Calculated properties

Formula, Symmetry, Case, Theory, Result
PtFeNb2Ta2, Cmmm, 2 + 2 superlattice, PBEsol, formation energy from the elements -0.27 eV/atom
Cu4MoNbTi6, Pmmm, 1 + 1 superlattice, PBEsol, atomic volume 14.7 Å^3/atom